DFT results

Calculations on hexagonal Ti3AsN2 in No. 194 with r²SCAN yield an electrons per atom (filled shells, N 2p) of 4.2 and a band centre from the Fermi level (filled shells, N 2p) of -5.64 eV.
Calculations on tetragonal Zr2RhGa8 in No. 123 with r²SCAN yield an electrons per atom (filled shells, Zr 4d) of 3.3, a band centre from the Fermi level (filled shells, Zr 4d) of -2.89 eV, an electrons per atom (filled shells, Rh 4d) of 8.4, a band centre from the Fermi level (filled shells, Rh 4d) of -3.50 eV, an electrons per atom (filled shells, Ga 4s) of 1.0 and a band centre from the Fermi level (filled shells, Ga 4s) of -6.97 eV.